Simulation summary

According to r²SCAN+rVV10, CuZn(110) on Na2O(111) (antifluorite structure) (remark: this method failed a lab check: a work of adhesion's change between two substrates) has a work of separation of 0.51 J/m², a work of adhesion (at most twice the metal's surface energy) of 0.51 J/m² and a contact angle of 133 degrees. According to HSE06 with spin–orbit coupling, the MgSSe (Se fraction 0.125)/In0.0625Al0.625Ga0.3125As0.9375Sb0.0625 interface, pseudomorphic on Ge(110) has a hole barrier from the first layer into the second of -2.395 eV, a calculated first layer's gap of 4.235 eV and a calculated second layer's gap of 1.715 eV.